Simulation summary

With DFT-HSE06, we obtain for PtZn2Cu4 (R3m) (on the lattice of NiZn2Cu4) a density of states within about 0.2 eV of the Fermi level of 0.258 states/eV per atom.
Calculations on Ni8RhV2 (C2/m, #12) with DFT-PBEsol yield a formation energy of -0.2 eV/atom.